DFT results

According to r2SCAN+rVV10, tricarbonyl(trimethylenemethane)ruthenium adsorbed on a full inhibitor layer of (dimethylamino)dimethyl(octyl)silane (bound by SiMe2(nOct)(NMe2) + H* → SiC10H23* + C2H7N; 0.7 per nm²) on SiOCH model surface of methylated a-SiO2 (2.8 Si-CH3/nm², 1.4 OH/nm²) (cell footprint 1.45 nm²) (remark: not checked against measurements; one patch of a glass that a learned potential made; the slab may have a lower form) has an adsorption energy of the intact molecule, negative when bound of -0.53 eV.
At the DD-r2SCAN level, Cu on Ga's site in β-Ga2O3 in C2/m (in its lowest form at each charge) (remark: not checked against measurements) shows a V_rel (q = 0) of -1.2 Å³.